{"compound": "bare Mo(110)", "system": "reaction MoO2Cl2 → MoO2Cl* + Cl* at a full inhibitor layer of butyl(dimethylamino)dimethylsilane (bound by SiMe2(nBu)(NMe2) → SiC8H20N* + ½ H2; 2.0 per nm²), 1.54 nm² cell", "method": "optB88-vdW//r2SCAN+rVV10", "remark": "not checked against measurements; the inhibitors move aside, over an unknown barrier", "ΔE_r for forming the adsorbed products from the non-interacting reactants [eV]": -3.88}
{"compound": "bare Ru(0001)", "system": "reaction [C4H9S]* + Ru(EtCp)(dmpd) → dmpd* + [C4H9S]Ru(EtCp) (Ru(EtCp)(dmpd) = (2,4-dimethylpentadienyl)(ethylcyclopentadienyl)ruthenium) at a full inhibitor layer of butanethiol (bound by BuSH → C4H9S* + ½ H2; 5.7 per nm²), less one molecule per cell,, 1.57 nm² cell", "method": "optB88-vdW//r2SCAN+rVV10", "remark": "not checked against measurements; the separated products may be too high", "ΔE_r for non-interacting reactants going to non-interacting products [eV]": 3.15}
{"compound": "the reaction SiF3CH3* → SiF2CH3* + F* on Si-terminated CoSi2(111)", "method": "r2SCAN+rVV10//rev-vdW-DF2", "remark": "not checked against measurements", "Δ_rE for separately adsorbed species [eV]": -0.28}
{"compound": "H* + SiCH3* → Si* + CH4* on Ir(111)", "method": "optB88-vdW//rev-vdW-DF2", "remark": "not checked against measurements", "Δ_rE for separately adsorbed species [eV]": 0.81}
{"compound": "Re(0001) with 1.0 F/nm² on the terrace", "system": "etch step *ReO3 + *F → ReO3F(g) (the Re is an adatom, and takes F from the terrace), surface area of 1.05 nm² per cell", "method": "rev-vdW-DF2//r2SCAN+rVV10", "remark": "not checked against measurements; the product is barely a minimum", "ΔE_rxn before desorption of the products [eV]": 0.79, "product desorption energy [eV]": 1.82}
{"compound": "methylated a-SiO2 (SiOCH model) with 2.8 Si-CH3 and 1.4 OH per nm²", "system": "reaction O-H* + PH2(tBu) → O-PH(tBu)* + H2 (PH2(tBu) = (tert-butyl)phosphine), A = 1.45 nm² per cell", "method": "rev-vdW-DF2//r2SCAN+rVV10", "remark": "not checked against measurements; one patch of a glass that a learned potential made; the slab may have a lower form", "ΔE_r for forming the adsorbed products from the non-interacting reactants [eV]": -0.30, "ΔE_r for non-interacting reactants going to non-interacting products [eV]": -0.24, "desorption energy of the gaseous by-product [eV]": 0.05}
{"compound": "CF3C(O)CC(O)CF(O)O* → CF3C(O)CC(O)CFO* + O* on Cu(111)", "method": "rev-vdW-DF2", "remark": "not checked against measurements", "Δ_rE for separately adsorbed species [eV]": -0.27}
{"compound": "surface reaction CH3NHC_ads → CH3NC_ads + H_ads on single-crystal Rh(111)", "method": "RPBE//rev-vdW-DF2", "remark": "not checked against measurements", "Δ_rE for separately adsorbed species [eV]": 0.31}
{"compound": "H-covered Si(111) with one adatom bound to each topmost Si", "system": "etch step (*Si)GeHCl2 → *SiH + GeCl2(g) (GeCl2 leaving), simulation cell of 1.15 nm²", "method": "r2SCAN+rVV10", "remark": "this method missed its lab check on desorption", "ΔE for the reaction giving separated products [eV]": 0.97, "desorption energy of the gas-phase product [eV]": 0.43}
{"compound": "the reaction Si2H6* → SiH3SiH2* + H* on Si/Ti-terminated C54-TiSi2(131) (axes a < b < c)", "method": "RPBE//rev-vdW-DF2", "remark": "not checked against measurements; an adsorbate has partly split", "Δ_rE for separately adsorbed species [eV]": -0.49}
{"compound": "amorphous Al2O3 with 7.2 OH/nm²", "system": "reaction O-[C4H12NSi]* + MoO2Cl2 → O-MoOCl2(O[C4H12NSi])* at a full inhibitor layer of bis(dimethylamino)dimethylsilane (bound by SiMe2(NMe2)2 + H* → SiC4H12N* + C2H7N; 1.8 per nm²), less one molecule per cell,, A = 1.11 nm² per cell", "method": "ωB97M-V//r2SCAN+rVV10", "remark": "not checked against measurements; one patch of a glass that a learned potential made; other bonds change too; the slab has a lower form", "ΔE_r for forming the adsorbed products from the non-interacting reactants [eV]": -1.04}